When a vacant arsenic site near the boundary between the HfO2 overlayer and gallium-terminated GaAs(001) (IF 1, upper cation-terminated (001) GaAs face against HfO2, depth 1.8 Å in GaAs, NN: 4 Ga) is calculated with HSE06 (remark: one site in one model; a metastable level; the defect moves or rebonds away from this site; includes a wider rearrangement of the stack; not converged with the cell's size; this method missed its lab check; includes rebonding), the trap energy E_T − E_v in GaAs band-edge reference, vertical transition -2 → -3 is 1.87 eV, the structural relaxation energy after vertical charging, q = -2 to q = -3 is 1.34 eV, the trap energy E_T − E_v in GaAs band-edge reference, vertical transition -3 → -2 is 0.04 eV, the structural relaxation energy after vertical charging, q = -3 to q = -2 is 0.48 eV and the ΔQ (-2/-3) is 37.0 amu^½ Å.